{"formula": "NbRuPt2 intermetallic", "sg": "P4/mmm, #123", "xc": "PET-MAD-S 1.6 (machine-learned potential)", "K_0 [GPa]": 235}
{"formula": "Na2ZnSnSeS3", "sg": "Cm", "xc": "GGA-PBEsol", "K_0 [GPa]": 36}
{"formula": "ScCsSeTe", "sg": "R3m, #160", "xc": "PET-MAD-S 1.6 (machine-learned potential)", "K_0 [GPa]": 35}
{"formula": "CsKPbF6 (cesium potassium lead fluoride)", "sg": "P312, #149", "xc": "SevenNet-l3i5 (machine-learned potential)", "K_0 [GPa]": 15}
{"formula": "GeAl2ZrO6", "sg": "P-3m1, #164", "xc": "MACE-MPA-0 (machine-learned potential)", "remark": "doubtful: it relaxed to a cell whose proportions differ from the given one's by over 8%", "K_0 [GPa]": 159}
{"formula": "KInH2 (potassium indium hydride)", "sg": "Cmcm, #63", "xc": "SG4", "K_0 [GPa]": 16}
{"formula": "CaInPd2 intermetallic", "sg": "P4/mmm, #123", "xc": "PET-OMAD-S (machine-learned potential)", "K_0 [GPa]": 92}
{"formula": "Ba2Cu2In intermetallic", "sg": "Immm, #71", "xc": "r²SCAN", "K_0 [GPa]": 34}
{"formula": "K2YScTe4 (potassium yttrium scandium telluride)", "sg": "P2/m, #10", "xc": "PET-MAD-S 1.6+D3(BJ) (machine-learned potential)", "K_0 [GPa]": 33}
{"formula": "Ba2GeI6", "sg": "R-3m", "xc": "PET-OMAD-S+D3(BJ) (machine-learned potential)", "K_0 [GPa]": 16}
{"formula": "Mn2PtNi9 intermetallic", "sg": "P-3m1, #164", "xc": "PET-OMat-S (machine-learned potential)", "K_0 [GPa]": 188}
{"formula": "AgSbSn", "sg": "Pmc21, #26", "xc": "PET-OMat-S (machine-learned potential)", "K_0 [GPa]": 55}